First-principles data

1. Sc4TeS2 in Cmcm, #63: a learned potential, harmonic, on a structure that the potential relaxed and DFT didn't lowest optical phonon at Γ (negative if imaginary) by a learned potential -77 cm⁻¹, highest phonon at Γ without the LO shift by a learned potential 416 cm⁻¹, lowest phonon among the waves that double the cell (negative if imaginary) by a learned potential -78 cm⁻¹, most imaginary phonon (negative, or 0 if there is none) by a learned potential -78 cm⁻¹, top of the phonon spectrum by a learned potential 417 cm⁻¹
2. Mn3Co8Si5 in Pm-3m, #221: a learned potential, harmonic, on a structure that the potential relaxed and DFT didn't lowest optical phonon at Γ (negative if imaginary) by a learned potential 164 cm⁻¹, highest phonon at Γ without the LO shift by a learned potential 386 cm⁻¹, lowest phonon among the waves that double the cell (negative if imaginary) by a learned potential 99 cm⁻¹, most imaginary phonon (negative, or 0 if there is none) by a learned potential 0 cm⁻¹, top of the phonon spectrum by a learned potential 386 cm⁻¹, mean phonon frequency by a learned potential 251 cm⁻¹
3. Pr2C2Te in C2/c, #15: a learned potential, harmonic, on a structure that the potential relaxed and DFT didn't lowest optical phonon at Γ (negative if imaginary) by a learned potential 62 cm⁻¹, highest phonon at Γ without the LO shift by a learned potential 1549 cm⁻¹, lowest phonon among the waves that double the cell (negative if imaginary) by a learned potential 34 cm⁻¹, most imaginary phonon (negative, or 0 if there is none) by a learned potential 0 cm⁻¹, top of the phonon spectrum by a learned potential 1549 cm⁻¹, mean phonon frequency by a learned potential 283 cm⁻¹
4. Y7CdIn8Te16 in R-3m, #166, element: Cd: a learned potential, harmonic, on a structure that the potential relaxed and DFT didn't lowest optical phonon at Γ (negative if imaginary) by a learned potential 30 cm⁻¹, highest phonon at Γ without the LO shift by a learned potential 187 cm⁻¹, lowest phonon among the waves that double the cell (negative if imaginary) by a learned potential 23 cm⁻¹, most imaginary phonon (negative, or 0 if there is none) by a learned potential 0 cm⁻¹, top of the phonon spectrum by a learned potential 189 cm⁻¹, mean phonon frequency by a learned potential 91 cm⁻¹